Simulation summary

Formula & Space group & Method & Result \\
\hline
In$_6$GaP$_2$As$_5$ & R3m & PBEsol & elastic constant C44 25.58 GPa; Poisson's ratio (Hill average) 0.292; Vickers hardness (empirical estimate) 4.338 GPa; longitudinal speed of sound in a polycrystal 4.284 km/s; transverse speed of sound in a polycrystal 2.322 km/s; elastic Debye temperature 258.4 K \\
Cd$_4$S$_2$SeTe & P3m1 & Stillinger-Weber (force field) & elastic constant C44 28.81 GPa; Poisson's ratio (Hill average) 0.260; longitudinal speed of sound in a polycrystal 4.156 km/s; transverse speed of sound in a polycrystal 2.367 km/s; elastic Debye temperature 259.1 K \\